{"compound": "borophosphosilicate glass with a 3:2:14 molar ratio of boron to phosphorus to silicon (model composition Si28B6P4O75)", "system": "reaction P=O + HF → P(F)-OH of one molecule with one P=O bond, at one 1.45 Å bond picked as typical, with the attacked P bonded to O at 1.45, O at 1.57, O at 1.57 and O at 1.58 Å, and the double bond's O to P at 1.45 Å, the 1st of 2 such", "method": "PBE0-D3(BJ) on r²SCAN+rVV10 geometries", "remark": "the glass is a bond-switching model", "computed supercell bandgap at the Γ point prior to insertion of the molecule [eV]": 7.81, "computed HOMO–LUMO gap of the reactant-complex cell at Γ [eV]": 7.76, "computed electronic gap of the cell at k = 0 in the transition state (TS) [eV]": 7.76, "computed Γ-point band gap of the product supercell [eV]": 7.78}
{"compound": "amorphous SiCN:H dielectric whose H atomic fraction is 39% (represented by Si36N22C28H54)", "system": "reaction Si-CH3 + HBr → Si-Br + CH4 of one molecule with one Si-CH3 bond, at one 1.87 Å bond picked for a low transition state, with the attacked Si bonded to 1 N and 3 C, and the leaving C to 3 H and 1 Si at angles of 111°, 111° and 112° to the bond", "method": "r²SCAN+rVV10", "remark": "the glass is a bond-switching model", "computed supercell bandgap at the Γ point prior to insertion of the molecule [eV]": 3.81, "computed HOMO–LUMO gap of the reactant-complex cell at Γ [eV]": 3.69, "computed Γ-point band gap of the product supercell [eV]": 3.78}
{"compound": "amorphous SiOCN with 11 at.% H (Si40O40N18C10H14 model)", "system": "reaction Si-C + H2 → Si-H + H-C of one molecule with one Si-C bond, at one 1.83 Å bond picked as typical, with the attacked Si bonded to 1 O, 1 N and 2 C, and the leaving C to 4 Si at angles of 105°, 107° and 117° to the bond", "method": "PBE0-D3(BJ) on r²SCAN+rVV10 geometries", "remark": "the glass is a bond-switching model", "computed supercell bandgap at the Γ point prior to insertion of the molecule [eV]": 6.67, "computed HOMO–LUMO gap of the reactant-complex cell at Γ [eV]": 6.73, "computed electronic gap of the cell at k = 0 in the transition state (TS) [eV]": 6.08, "computed Γ-point band gap of the product supercell [eV]": 6.75}